Q: What does r²SCAN give for LaNi₂P₂ (I4/mmm)?
A: The ρ is 6.60 g/cc, the energy above the convex hull of competing phases is 14 meV/atom, the crystal binding energy relative to isolated atoms is 5.06 eV atom⁻¹ and the electronic DOS g(EF) is 0.61 per eV per atom.

Task: estimate the HSE06 result for Cu2AlBSe4 (I-4).
Answer: theoretical bandgap energy 2.64 eV

Q: What does GGA-PBE give for EuAsO₄ (europium arsenate) (I4₁/amd)?
A: The magnetic moment is 1.00 μB per atom.

Q: What does r²SCAN give for Sc2Pt3In (P-3m1)?
A: The volume is 17.7 Å³ per atom.

Q: What does r2SCAN+D4 give for Sb2Te2Se (P-3m1)?
A: The formation energy is -0.19 eV atom⁻¹.

Task: estimate the the learned potential PET-OMATPES, at its own relaxed structure and not DFT's result for O₇TiV₂ (P2₁/m).
Answer: volume after relaxation with a machine learning potential 11.64 Å³ per atom, MLIP formation energy (MLIP-relaxed structures) -2.559 eV atom⁻¹ and energy relative to competing phases from a machine-learning potential at its own optimized geometries 120 meV/atom

Task: estimate the r²SCAN result for Hf₂RuV₃ (P6₃/mmc).
Answer: magnetic moment 0.00 μB per atom

Q: What does r2SCAN+U give for CrPO4 (Cmmm)?
A: The magnetic moment is 0.00 μB per atom.

Q: What does r²SCAN give for BeLi₂O₄Ti (Pc)?
A: The ρ is 2.89 g/cc, the energy above the convex hull of competing phases is 55 meV/atom and the crystal binding energy relative to isolated atoms is 5.72 eV atom⁻¹.

Q: What does r²SCAN give for o-B₃Ni₄?
A: The ρ is 7.72 g/cc, the energy above the convex hull of competing phases is -19 meV/atom, the crystal binding energy relative to isolated atoms is 5.59 eV atom⁻¹ and the electronic DOS g(EF) is 0.39 per eV per atom.
In the lab, it shows a density of 7.55 g/cm³ (o-B3Ni4, orthorhombic).

Task: estimate the r2SCAN+rVV10 result for AuCuIn₂Se₄ (P-42m).
Answer: ρ 6.47 g/cc, energy above the convex hull of competing phases 11 meV/atom and crystal binding energy relative to isolated atoms 3.49 eV atom⁻¹

Q: What does a learned potential, on a structure that the potential relaxed and DFT didn't give for CsLiO (P2₁/m)?
A: The mean atomic volume of the structure optimised with a machine-learned potential and not with DFT is 19.11 Å³ per atom, the energy of formation ΔEf from a machine-learned interatomic potential at the geometry optimized with that potential rather than DFT is -1.589 eV atom⁻¹ and the machine-learned force field energy above the hull of competing phases (MLFF-optimised geometry, not optimised by DFT) is 36 meV/atom.

Q: What does r2SCAN+rVV10 give for CuGaMg₂S₄ (Pmn2₁)?
A: The magnetic moment is 0.00 μB per atom.

Q: What does r2SCAN+U+rVV10 give for BaFe₂O₄Sr (I-42m)?
A: The magnetic moment is 0.00 μB per atom.

Task: estimate the r2SCAN with spin-orbit coupling result for AgHgSBr (Pmc21).
Answer: r2SCAN spin splitting at the valence band maximum 42 meV, r2SCAN spin splitting at the conduction band minimum 0.000 meV, r2SCAN Rashba coefficient αR at the CBM 0.02 eV Å and valley splitting energy at the top of the valence band with the r2SCAN meta-GGA 42 meV

Task: estimate the r²SCAN result for C₄N₄NiSr (C2/m).
Answer: ρ 2.35 g/cc, energy above the convex hull of competing phases 241 meV/atom and crystal binding energy relative to isolated atoms 5.76 eV atom⁻¹

Task: estimate the r²SCAN result for Ca₂H₄SrTe (P3m1).
Answer: magnetic moment 0.00 μB per atom

Task: estimate the r2SCAN+U result for F₇FeKMn (C2/c).
Answer: formation energy -2.78 eV atom⁻¹

Task: estimate the r²SCAN result for LaMn₂Ni₃ (P6/mmm).
Answer: formation energy -0.24 eV atom⁻¹

Q: What does r²SCAN give for Sc2Pt3Zn (P4/mmm)?
A: The K is 162 GPa, the modulus of elasticity in shear is 54 GPa and the Young's modulus E is 146 GPa.

Task: estimate the r²SCAN result for As₃Cu₆Na (P31m).
Answer: magnetic moment 0.00 μB per atom

Task: estimate the the learned potential PET-MAD, at its own relaxed structure and not DFT's result for AgK₂O₄Sb (C2/m).
Answer: volume after relaxation with a machine learning potential 15.41 Å³ per atom, MLIP formation energy (MLIP-relaxed structures) -1.345 eV atom⁻¹ and energy relative to competing phases from a machine-learning potential at its own optimized geometries 108 meV/atom

Task: estimate the r2SCAN+D4 result for GaOCl (gallium oxychloride) (Pca2₁) (orbitals: Cl Ga O).
Answer: exfoliation energy per unit area 9.9 meV/Å^2, proportion of chlorine s states at the top of the valence band of a free-standing single layer 0.0 %, proportion of chlorine p states at the top of the valence band of a free-standing single layer 95 %, proportion of gallium s states at the top of the valence band of a free-standing single layer 0.0 %, proportion of gallium p states at the top of the valence band of a free-standing single layer 1 % and proportion of oxygen s states at the top of the valence band of a free-standing single layer 0.0 %

Task: estimate the r²SCAN result for FeIrMn (I4mm).
Answer: theoretical bandgap energy 0.00 eV